DFT results

## orthorhombic ordered Ta1.5Nb0.5O5 (Pmm2, #25), (100) biaxial strain, ε = +2%
DFT (PBE) results
volume: 13.2 Å³ per atom

## trigonal Cd4Hg2SeS5 (P3m1, #156), (11-20) biaxial strain, ε = +1.5%
HSEsol results
calculated smallest direct gap: 0.962 eV